Simulation summary

Crystal, Symmetry, Case, Theory, Remark, Result
GaAuBa, P213, -, GGA-PBEsol, -, volume per atom 27.4 Å³/atom
AlIn3Sc3N7, R3m, "Sc-site Hf (site 1 of 3), 1 in every 9 substituted", PET-MAD-S 1.6 (machine-learned potential), -, substitutional energy -0.25 eV
Zn2MgCd3Se5Te, Cm, -, HSE, -, volume per atom 27.5 Å³/atom
NbAlSr2O6, Fm-3m, "Al-site Ga, 1 in every 4 substituted", r²SCAN, -, calculated max. energy gap near E_F 3.559 eV; calculated HOMO-LUMO gap 3.559 eV
AlSc6N7, C2/m, -, GGA-PBEsol, -, bulk modulus B_0 216 GPa
MoV6, C2/m, "(100) facet, 4.4-Å-thick slab", r²SCAN+SOC, -, work function 3.78 eV
GaZr2N, R3m, "(11-20) facet, 8.1-Å-thick slab", HSE, -, work function 2.93 eV
Ga2Se2Te, I41md, "Te-site Sb, 1 in every 6 substituted", r²SCAN, -, total spin magnetic moment of the cell 1 Bohr magnetons; maximum local spin moment 0.378 Bohr magnetons
Zn2IrMg, I-4m2, -, PET-MAD-S 1.6 (machine-learned potential), -, ΔE_f -0.32 eV per atom
CoLaAs2, P4/nmm, "(100) facet, 11.7-Å-thick slab", GGA-PBEsol, -, work function 3.56 eV
Cd5HgS3Se3, P3m1, -, r²SCAN, -, unit cell dimension a 4.256 Å; cell parameter along the c axis 20.81 Å
Nb4TaZrN6, P3m1, "neutral vacant Nb site (site 3 of 4), 48-atom cell, chemical potentials of the pure elements", GGA-PBEsol, -, formation energy E_f 2.62 eV
AlGa4InP4Sb2, Cm, -, PET-MAD-S 1.6 (machine-learned potential), -, polycrystalline longitudinal elastic wave velocity v_l 4.970 km/s; transverse wave speed c_T in a polycrystalline solid 2.838 km/s; Θ_D (elastic) 325.8 K
AuPdPt4, P4/mmm, "neutral Pt on the Au site, 24-atom cell, chemical potentials of the pure elements", r²SCAN, -, formation energy E_f -0.03 eV
InAu3, Pm-3m, "neutral vacant In site, 32-atom supercell", HSE, doubtful, electronic density of states near the Fermi level (within about 0.4 eV) 0.254 states/eV per atom
FeBiScMnO6, R3, -, r²SCAN, -, ρ_calc 6.819 g/cc; average distance from each atom to its closest neighbor 1.993 Å; unit cell dimension a 5.473 Å; cell parameter along the c axis 12.97 Å; avg. distance from Bi to its 6 NNs 2.424 Å; avg. distance from Sc to its 6 NNs 2.172 Å
CdCu2O4, I41/a, "Cd-site Hg, 1 in every 4 substituted", r²SCAN+SOC, -, substitutional energy 2.18 eV
Ni4PtLa2Sb3, C222, "Sb-site Cd (5-fold site), 1 in every 9 substituted", GGA-PBEsol, -, electronic density of states near the Fermi level (within about 0.4 eV) 0.715 states/eV per atom
Ti5O, C2/c, "neutral N at an interstitial site, 36-atom supercell", r²SCAN, -, maximum host-atom displacement Δr_max 0.059 Å
Cd2Rb2SSe2, C2/m, -, HSE, -, ΔE_f -1.01 eV per atom
AgScSe2, P-421m, "Se-site S, 1 in every 16 substituted", PBEsol0, -, calculated max. energy gap near E_F 2.016 eV; calculated HOMO-LUMO gap 2.016 eV
ZnTi4N3, P63/mmc, "N-site C (site 2 of 2), 5.56% C substitution", HSE, -, electronic density of states near the Fermi level (within about 0.4 eV) 0.351 states/eV per atom
Y2MgF8, C2/m, "(010) facet, 10.5-Å-thick slab", HSE, -, ionization potential (IP) 9.89 eV
LaKS2, R-3m, "(11-20) facet, 8.5-Å-thick slab", GGA-PBEsol, -, ionization potential (IP) 4.48 eV
YMoO3, Pnma, "(100) surface, 11.8 Å film", DFT-LDA, not the ground state; doubtful: it includes the strain energy of another functional's geometry, surface energy per unit area 1.67 J m⁻²
Pd2ZrSb, P63/mmc, "(10-10) facet, 3.8-Å-thick slab", BEEF-vdW, -, electronic density of states near the Fermi level (within about 0.2 eV) 0.837 states/eV per atom
Cu3Ag5, Cm, -, r²SCAN+rVV10, -, electronic density of states near the Fermi level (within about 0.4 eV) 0.272 states/eV per atom
Al2SiSe, I-42d, "(110) facet, 4.0-Å-thick slab", HSE03, -, ionization potential (IP) 5.51 eV
YLaP2, P4/mmm, "neutral vacant La site, 32-atom supercell", r²SCAN+SOC, -, electronic density of states near the Fermi level (within about 0.4 eV) 0.349 states/eV per atom
In3Ag, Pm-3m, "In-site Sn (10-fold site), 1 in every 18 substituted", DFT-LDA, doubtful: it includes the strain energy of another functional's geometry, substitutional energy 0.07 eV
Sr4LiB3N6, Im-3m, "neutral vacant B site, 28-atom cell, chemical potentials of the pure elements", r²SCAN, -, formation energy E_f 5.11 eV
hexagonal Ga2S3, -, "S-site As (site 1 of 3), 1 in every 18 substituted", WC, -, total spin magnetic moment of the cell 0.950 Bohr magnetons; maximum local spin moment 0.440 Bohr magnetons